PBEsol ΔSCF on r²SCAN+rVV10 geometries run on a-HfO2 (6.7 F/nm²), surface O atom (bonded to 3 Hf; 2.7 Å below the surface's top heavy atom; one of 12 alike) (remark: its lab check passed, but had no case like this; one small patch, and a learned potential made the glass; the surface is metastable, as it has a lower form) finished: core-level O 1s binding energy (from the vacuum level, calibrated to one measured line) = 535.88 eV, core-level O 1s binding-energy shift (relative to the substrate's own line) = 0.10 eV
RPBE run on germanium in Fd-3m, under a constant hydrostatic pressure of 8 GPa, in tension along [111], other stresses relaxed, stress and strain counted from the hydrostatic state finished: true tensile stress (at 15% tensile strain) = 16.5 GPa, true tensile stress (at 17.5% tensile strain) = 17.2 GPa, true tensile stress (at 20% tensile strain) = 17.4 GPa, true tensile stress (at 22.5% tensile strain) = 17.2 GPa, true tensile stress (at 25% tensile strain) = 16.4 GPa
r²SCAN+rVV10 run on GeH4 adsorbed on amorphous Al2O3 with 7.2 F per nm², coverage 0.90 per nm², intact (remark: one small patch, and a learned potential made the glass; the surface is metastable, as it has a lower form) finished: shortest bond from adsorbate H to surface Al = 1.98 Å, largest change in Ge-H bond length on adsorption = 0.045 Å
transition-state theory on optB88-vdW//r²SCAN+rVV10 run on amorphous Si3N4 with 4.3×10¹⁴ cm⁻² NH2 and 4.3×10¹⁴ cm⁻² NH, reaction [C6H4N3]* + MoO2Cl2 → Cl* + [C6H4N3]MoO2Cl at a full inhibitor layer of benzotriazole (bound by benzotriazole + NH2* → C6H4N3* + NH3; 3.4 per nm²), 1.16 nm² cell, gas at 10 Pa (remark: not checked against measurements; its edge-sharing tetrahedra may be unusually reactive; one patch of a glass that a learned potential made; the slab has a lower form; with estimated vibrations) finished: log10 of the rate constant of desorption of the gaseous product in s⁻¹ (400 °C) = 13.0